Ti2Cd [I4/mmm] was studied in HISS, where its calculated band gap equals 0.00 eV.

Within PET-OMat-S (machine-learned potential), TiMo2Zr6N3 [No. 12] is found to have a transverse speed of sound in a polycrystal of 2.667 km/s and an elastic Debye temperature of 348.2 K.